Calculated properties

With r²SCAN, we obtain for Ba2CaSe3 (P-3m1) (on the lattice of Ba2CaTe3) a mean distance to the closest neighbouring atom of 3.389 Å and a ⟨d⟩ from the Se site to its 6 NNs of 3.421 Å.
With GGA-PBEsol, we obtain for MgNiCuZn (F-43m) (at 7.5 GPa) a N(E) within ~0.2 eV of EF of 0.393 states/eV per atom and a mean Fermi speed of 8.148 10⁵ m/s.
With GGA-PBEsol, we obtain for HfCu (Pmma, orthorhombic) a theoretical band gap of 0.00 eV.
Calculations on NbP₂ (C2/m, monoclinic) (under uniaxial strain of +2.4% in the [010] direction) with GGA-PBEsol (remark: without LO-TO splitting) yield a highest optical phonon frequency at Γ of 441 cm^-1.
With PET-OMAD-S (machine-learned potential), we obtain for V₅RuGa₂ (P4̄m2, tetragonal) an E_form of -0.31 eV/atom.
Calculations on CuNiO2 (C2/m) with GGA-PBEsol yield a unit-cell edge length a of 5.278 Å, a unit cell dimension b of 2.812 Å, a cell parameter along the c axis of 5.471 Å, a density of 6.895 g/cm^3, a mean distance to the closest neighbouring atom of 1.974 Å and an avg. distance from Cu to its 4 NNs of 1.992 Å.
Calculations on RhPt₃ (P4/mmm, tetragonal) with PET-OMAD-S (machine-learned potential) yield a second-order elastic constant C44 of 97.16 GPa, a Voigt-Reuss-Hill Poisson ratio ν_VRH of 0.360, a vL (polycrystal) of 4.423 km/s, a transverse wave speed cT in a polycrystalline solid of 2.070 km/s and a Debye temperature ΘD from the average sound velocity of 283.8 K.
With DFT-LDA, we obtain for ScTaO₄ (I4₁/a, tetragonal) a hole eff. mass (directional harmonic avg.) of 1.497 m_0.
Calculations on V₂NiCu (P4/mmm, tetragonal) with DFT-LDA yield a N(E) within ~0.2 eV of EF of 0.948 states/eV per atom and a mean Fermi speed of 3.472 10⁵ m/s.
Calculations on Ba₃As₂P₄N₈O₆ (P1̄, triclinic) (under uniaxial strain of +1.2% in the [001] direction) with r²SCANh yield a theoretical direct band gap of 5.180 eV, an E_strain of 0.997 meV per atom and a σ (uniaxial, tension positive) of 1.954 GPa.
Calculations on CaMgPt₂O₆ (R3, rhombohedral) with MACE-MPA-0+D3(BJ) (machine-learned potential) yield a polycrystalline shear modulus in the Voigt-Reuss-Hill approximation of 57.86 GPa, a VRH Young's modulus of 156.1 GPa, a second-order elastic constant C11 of 257.1 GPa, a second-order elastic constant C12 of 148.5 GPa, a second-order elastic constant C13 of 137.8 GPa and a second-order elastic constant C33 of 202.2 GPa.
With r²SCAN, we obtain for CaMgSi₂Al (I4̄m2, tetragonal) an E_form of -0.29 eV/atom.